formula; system; method; remark; formation energy at the most stable site (charge +2) [eV]
an O vacancy in amorphous InGaZnO4 of low density (5.24 g/cm³); 168-atom sample no. 8, Fermi level at the conduction band minimum, against ½O2; HSE06; "a learned potential made the glass; not checked against measurements"; 2.66